Computed values

Task: estimate the DFT-HSE06 result for C<sub>i</sub> in m-zirconium oxide (charge +1, spin 1/2, about C1 symmetry, nucleus: Zr with 7 O at 2.04 to 2.26 Å, 3.02 Å from the atom with the most spin) (remark: this charge is never the stable one; the isotropic part is numerically unsure by about 3 MHz; the isotropic part lacks core polarization).
Answer: ⁹¹Zr principal hyperfine coupling constant of smallest magnitude -17.0 MHz, ⁹¹Zr principal hyperfine coupling constant of intermediate magnitude -17.7 MHz and ⁹¹Zr principal hyperfine coupling constant of largest magnitude -24.9 MHz